First-principles data

According to r²SCAN, from the elastic constants, Np₂Ce₃O₁₀ [#166] has a v_L (polycrystal) of 5.84 km s⁻¹, a v_t (polycrystal) of 2.91 km s⁻¹ and a Debye temperature (T_D) derived from the elastic tensor of 400 K. At the r²SCAN, from the elastic constants level, Be₃Eu₃AsP₂ [#189] shows a v_L (polycrystal) of 5.01 km s⁻¹, a v_t (polycrystal) of 3.17 km s⁻¹ and a Debye temperature (T_D) derived from the elastic tensor of 390 K. At the PBE, from the elastic constants level, LaPtAu [C2/m] shows a v_L (polycrystal) of 3.11 km s⁻¹, a v_t (polycrystal) of 1.27 km s⁻¹ and a Debye temperature (T_D) derived from the elastic tensor of 150 K. At the r²SCAN, from the elastic constants level, NaHSe [Cc] shows a v_L (polycrystal) of 2.58 km s⁻¹, a v_t (polycrystal) of 1.05 km s⁻¹ and a Debye temperature (T_D) derived from the elastic tensor of 101 K.